With HSE06, we obtain for palladium incorporated on the hafnium sublattice in zircon-type hafnium(IV) silicate (remark: this charge state isn't settled) a d_NN(Pd–O) at q = -2 of 2.16 Å, a distance of the Pd atom from the lattice site, charge -2 of 0.02 Å, a d_NN(Pd–O) at q = -3 of 2.22 Å and a distance of the Pd atom from the lattice site, charge -3 of 0.01 Å. Calculations on palladium incorporated on the yttrium sublattice in trigonal yttrium oxide fluoride with HSE06 yield a d_NN(Pd–O) at q = +1 of 1.93 Å, a distance of the Pd atom from the lattice site, charge +1 of 0.23 Å, a d_NN(Pd–O) at q = 0 of 1.90 Å, a distance of the Pd atom from the lattice site, charge 0 of 0.83 Å, a d_NN(Pd–O) at q = -1 of 1.96 Å and a distance of the Pd atom from the lattice site, charge -1 of 1.06 Å. With HSE06, we obtain for Pd on Ti's site in rhombohedral BaTiO3 (space group R3m) (remark: this charge state isn't settled) a d_NN(Pd–O) at q = +2 of 1.97 Å, a distance of the Pd atom from the lattice site, charge +2 of 0.17 Å, a d_NN(Pd–O) at q = 0 of 1.98 Å, a distance of the Pd atom from the lattice site, charge 0 of 0.18 Å, a d_NN(Pd–O) at q = -2 of 2.18 Å and a distance of the Pd atom from the lattice site, charge -2 of 0.15 Å. Calculations on palladium incorporated on the lead sublattice in tetragonal lead(II) titanate with r2SCAN yield a d_NN(Pd–O) at q = +1 of 1.92 Å, a distance of the Pd atom from the lattice site, charge +1 of 1.20 Å, a d_NN(Pd–O) at q = 0 of 2.00 Å, a distance of the Pd atom from the lattice site, charge 0 of 1.44 Å, a d_NN(Pd–O) at q = -2 of 2.09 Å and a distance of the Pd atom from the lattice site, charge -2 of 1.47 Å.